intermediate species in the vapor-phase ligand exchange of PtF6 with SiH2I2 producing PtF5I and SiH2FI, triplet, whose only reacting bonds are the old Pt-F and the new Si-F by ωB97X-D3(BJ) → entropy change from the isolated reactants at 298 K and 1 bar -135.6 J/(mol K), F···I separation in the shorter of the additional bonds joining the reactants 2.44 Å, Mayer bond order of the shorter additional F-I bond between the two reactants 0.31, length of the longer additional bond between the reactants (F-I) 2.45 Å, F-I Mayer bond index for the longer of the additional bonds between the reactant fragments 0.30, bond length d_F–Si of the additional bond between the two reacting species 2.58 Å
SiO2 on Si0.75Ge0.25(001) strained to Si, O atom (bonded to 2 Si at 1.62 to 1.63 Å with an angle of 147°; 2.3 Å from the defect's centre; 4.5 Å into the amorphous SiO2 from the interface) at an O vacancy (charge 0; 5.6 Å into the amorphous SiO2 from the interface) in a stack by PBEsol ΔSCF on HSE06 geometries (remark: atoms' shifts narrowly missed their lab check; one small model of the interface; the alloy is an ordered stand-in) → O 1s binding energy shift relative to the average inside the defect-free amorphous SiO2 -0.32 eV, O 1s ΔBE (initial-state part, ref. mean BE inside a-SiO2 without the defect) 0.04 eV, screening contribution to the O 1s binding-energy shift with respect to the average inside the a-SiO2 without the defect -0.36 eV
Ga2O3 in the amorphous phase, O atom (bonded to 3 Ga; 2.06 Å from the defect) at interstitial H (charge +1; as a hydroxyl; nearest metals Ga at 2.4 Å, Ga at 2.4 Å, Ga at 2.8 Å, Ga at 3.0 Å and Ga at 3.3 Å) by DFT (r2SCAN) (remark: not checked against measurements; a learned potential made the glass; without the cell's charged background, about 0.2 eV higher per unit of positive charge; with the core hole its sign may differ) → O 1s binding energy shift without final-state effects, relative to the O average in the defect-free film 0.41 eV, defect-induced initial-state shift in the O 1s binding energy of the same atom 0.14 eV
Si(110):F (1 F per top Si), etch step F2(g) → F (on the site's own Si and its neighbour Si) + F (on the site's own Si), with the surface's Si-Si parted (the first reaction of F2 near the Si-Si back bond of (*Si)(*SiF)SiF2; once the site has reacted with 1 F2), 1.25 nm² supercell by r2SCAN+rVV10 (remark: not checked against measurements) → binding energy of the reactant to the surface (negative if bound) -0.17 eV, E(product) − E(separated reactants) -7.20 eV